First-principles data

Within HSE06 hybrid DFT, the (11-20) surface plane of V4N2PAs [P-6m2] (7.5 Å film) is found to have an electronic density of states near the Fermi level (within about 0.2 eV) of 0.322 states/eV per atom.
Within HSE06 hybrid DFT, a neutral vacancy on the As sublattice (site 2 of 6) in InAl7As8 [Pmm2] (32-atom cell) (remark: doubtful) is found to have a calculated largest gap near E_F of 0.728 eV and a net spin magnetic moment per cell of 1 Bohr magnetons.
Within DFT-LDA, a neutral vacancy on the Ti sublattice (next to 2 Al, 2 Mo and 8 Ti) in Ti4MoAl3 [Cm] (32-atom cell) is found to have an electronic density of states near the Fermi level (within about 0.4 eV) of 0.967 states/eV per atom.
BaSO4 [Pnma] was studied in r2SCAN meta-GGA, where its calculated minimum direct energy gap equals 7.069 eV.
Within r2SCAN meta-GGA, the (0 1 0) surface plane of CaYCuTe3 [P2_1/m] (4.2 Å film) is found to have a calculated minimum direct energy gap of 1.768 eV.
Within r2SCAN meta-GGA, an Al dopant on a Si site (site 2 of 2) in Mg3Y2Si3N8 [Pm] (1 in 6) is found to have a lattice parameter a of 4.887 angstrom, a length of lattice vector b of 6.485 angstrom, a unit-cell parameter c of 6.167 angstrom, a ⟨d_NN⟩ (dopant site, 4-fold coordination) of 1.884 angstrom and a lattice volume change on a per-atom basis of 0.969 %.
ZrMoZn4 [F-43m] was studied in HSE12 (remark: doubtful: the average over energy may be far from the value at the Fermi level itself, and can even change the other way), where its electronic density of states near the Fermi level (within about 0.4 eV) equals 0.334 states/eV per atom.
Within r2SCAN+rVV10, Sb substituting for Si in ZnIn6SiN8 [P-42m] (1 in 4) (remark: doubtful) is found to have a net spin magnetic moment per cell of 0.500 Bohr magnetons and a maximum local spin moment of 0.025 Bohr magnetons.
Within MACE-MPA-0 (machine-learned potential), the (11-20) surface plane of TaCoNiSi3 [R3m] (3.9 Å film) is found to have an E_surf of 1.69 J/m^2.
The (100) surface of SrZn2Ge2 [P4/nmm] (6.5 Å film) was studied in rev-vdW-DF2, where its electron work function equals 4.15 eV.
The (110) surface of Ti5Ru4Ga [P4/mmm] (4.3 Å film) was studied in DFT (PBEsol), where its E_surf equals 2.36 J/m^2.
Na2AgI2Cl [Immm] was studied in MACE-MPA-0 (machine-learned potential), where its K_0 equals 19 GPa.
A neutral Al-on-B antisite defect (site 1 of 3) in Ga3Al2B3P8 [P222] (32-atom cell, from the pure elements) was studied in DFT (PBEsol), where its energy of formation equals -1.50 eV.
Within HSE06 hybrid DFT, a Lu dopant on an Y site in rock-salt YN [Fm-3m] (1 in 16) is found to have a calculated largest gap near E_F of 1.103 eV and a calculated gap between the highest occupied and lowest unoccupied levels of 1.103 eV. In the lab, undoped YN (Fm-3m) shows a band gap of 1.5 eV.
Zr3TiN4 [I4/mmm] was studied in vdW-DF-C09, where its electronic density of states near the Fermi level (within about 0.4 eV) equals 0.398 states/eV per atom.
An As dopant on a Se site (site 2 of 2) in In4S3Se3 [C2] (1 in 9) was studied in vdW-DF-cx (remark: doubtful: it includes the strain energy of another functional's geometry), where its ΔE_sub equals 1.76 eV.